DFT results

Q: What does r2SCAN meta-GGA give for a neutral Ga-site vacancy (v_Ga) in tetragonal Ga4V2Mg (space group No. 139) (28-site supercell)?
A: The average outward displacement of the defect's nearest neighbors is -0.203 Å and the greatest distance moved by any host atom is 2.052 Å.

Task: estimate the r2SCAN meta-GGA result for a neutral H-site vacancy (VH) (site 2 of 2) in trigonal FeAcNaH6 (space group No. 156) (27-site supercell) (remark: doubtful).
Answer: average outward displacement of the defect's nearest neighbors 0.046 Å and greatest distance moved by any host atom 0.083 Å

Q: What does r2SCAN meta-GGA give for a neutral Ni-on-Pt antisite in Fe2CoPt2Ni3 (space group P4mm) (32-atom cell)?
A: The average outward displacement of the defect's nearest neighbors is -0.044 Å and the greatest distance moved by any host atom is 0.064 Å.

Task: estimate the DFT (PBEsol) result for a neutral Hf vacancy in Hf2ZrFe9 (space group R-3m) (36-atom cell).
Answer: average outward displacement of the defect's nearest neighbors -0.032 Å and greatest distance moved by any host atom 0.202 Å

Task: estimate the DFT (PBEsol) result for a neutral Ba-site vacancy (VBa) in cubic SnRuBa2O6 (space group No. 225) (30-site supercell).
Answer: average outward displacement of the defect's nearest neighbors 0.070 Å and greatest distance moved by any host atom 0.107 Å

Q: What does r2SCAN meta-GGA give for a neutral Co antisite on the P site (CoP) in cubic CoPSe (space group No. 198) (48-site supercell)?
A: The average outward displacement of the defect's nearest neighbors is 0.014 Å and the greatest distance moved by any host atom is 0.117 Å.

Task: estimate the r2SCAN meta-GGA result for a neutral Ta antisite on the vanadium site (Ta_V) (site 1 of 2) in rhombohedral V2TaTiO6 (space group No. 146) (40-site supercell) (remark: doubtful).
Answer: average outward displacement of the defect's nearest neighbors -0.036 Å and greatest distance moved by any host atom 0.081 Å

Task: estimate the HSE06 hybrid DFT result for a neutral O vacancy (site 2 of 4) in TaNbO4 (space group I41) (24-atom cell).
Answer: average outward displacement of the defect's nearest neighbors -0.048 Å and greatest distance moved by any host atom 0.450 Å

Task: estimate the r2SCAN meta-GGA result for a neutral Na-site vacancy (VNa) (site 1 of 2) in monoclinic ZnNa2O2 (space group No. 14) (40-site supercell).
Answer: average outward displacement of the defect's nearest neighbors 0.149 Å and greatest distance moved by any host atom 0.365 Å

Q: What does r2SCAN meta-GGA give for a neutral Mo-site vacancy (VMo) (site 1 of 7) in orthorhombic Mo15W (space group No. 65) (32-site supercell)?
A: The average outward displacement of the defect's nearest neighbors is -0.017 Å and the greatest distance moved by any host atom is 0.029 Å.

Q: What does r2SCAN meta-GGA give for a neutral As-site vacancy (VAs) (next to 3 Al and 1 Ga) in monoclinic GaAl4P3As2 (space group No. 8) (30-site supercell)?
A: The average outward displacement of the defect's nearest neighbors is -0.198 Å and the greatest distance moved by any host atom is 0.445 Å.

Q: What does r2SCAN meta-GGA give for a neutral Ni antisite on the Au site (NiAu) in tetragonal Au4NiMg2 (space group No. 139) (28-site supercell)?
A: The average outward displacement of the defect's nearest neighbors is -0.073 Å and the greatest distance moved by any host atom is 0.099 Å.

Task: estimate the r2SCAN meta-GGA result for a neutral As-site vacancy (VAs) (next to 3 Al and 1 In) in rhombohedral AlInAsSb (space group No. 160) (32-site supercell).
Answer: average outward displacement of the defect's nearest neighbors -0.161 Å and greatest distance moved by any host atom 0.967 Å

Q: What does DFT (PBEsol) give for a neutral Ni antisite on the Cu site (NiCu) in hexagonal CuNi3Co3 (space group No. 176) (28-site supercell)?
A: The average outward displacement of the defect's nearest neighbors is -0.012 Å and the greatest distance moved by any host atom is 0.017 Å.

Task: estimate the DFT (PBEsol) result for a neutral Pb-site vacancy (VPb) in monoclinic Pb2UTeO8 (space group No. 14) (24-site supercell).
Answer: average outward displacement of the defect's nearest neighbors 0.145 Å and greatest distance moved by any host atom 0.581 Å

Q: What does r2SCAN meta-GGA give for a neutral Zr antisite on the Pb site (ZrPb) in PbZr2C MAX phase (32-site supercell)?
A: The average outward displacement of the defect's nearest neighbors is -0.001 Å and the greatest distance moved by any host atom is 0.035 Å.